Calculated properties

cubic PbHfO3 [Pm-3m] by r2SCANh → electronic permittivity 5.67, lowest optical vibration at Γ -122 cm⁻¹, highest vibration at Γ, with the longitudinal shift 698 cm⁻¹
antimony trisulfide [R-3m, no. 166] by PBEsol, on the structure from r2SCAN+rVV10, of the electrons alone, at long wavelengths → refractive index in PBEsol 4.245, birefringence in PBEsol 1.277; vs experimental value: Sb2S3 (Pnma): refractive index = 3.308 (at 1550 nm, crystalline state, ellipsometry); Sb2S3 (stibnite, Pnma): size of the birefringence = 0.22 (single crystal, at 656 nm, difference of two measured principal indices)
Ca1 Cd1 Sb2 Zn1 [P3m1, no. 156] by r2SCAN meta-GGA → volume 27.3 Å³ per atom
Ca5 Rh1 Sm2 [R-3m, no. 166], (01-18)-oriented surface by r2SCAN meta-GGA → work function 3.10 eV
Br5 Ga1 Sn2 [I4/mcm, no. 140], (001)-oriented surface by r2SCAN+rVV10 → surface energy 0.16 J/m²
Be1 Nd2 O4 [Pna2_1, no. 33] by HSE06 hybrid DFT (remark: 4f levels left out) → calculated least direct gap 5.04 eV
Mo1 Se1 Te1 [P6_3mc, no. 186] by r2SCAN+rVV10 → magnetic moment 0.00 μB per atom
Hf1 O8 Ra2 Si2 [P4bm, no. 100] by r2SCAN meta-GGA → calculated band gap 4.94 eV
Al1 H1 Se1 [P4_2/mmc, no. 131], temperature: 300, grain: 20, mass of: Al, mass: 9.0 by Boltzmann equation in the hybrid HSE06, with Al's mass set to 9 → mean lattice thermal conductivity in grains of 20 nm at 300 K by the Boltzmann equation in HSE06, with one element's mass changed 7.61 W/(m K)
δ-NiIn by r2SCAN, for the best-conducting or the mean polarisation (remark: above a zero of ε1 at 1.66 eV that is too damped to count) → energy of the lowest plasmon for the best-conducting or the mean polarisation 12.29 eV
Al2 O5 Si1 [I4_1/amd, no. 141] by r2SCAN meta-GGA → density 3.38 g/cm³, energy above competing phases 17 meV/atom, cohesive energy 6.45 eV/atom; vs experimental value: Al2 O5 Si1 (andalusite, Pnnm): density = 3.16 g/cm³ (single crystal)
Mg8TiSn7N16 [P1] by r2SCAN meta-GGA → bulk modulus 134 GPa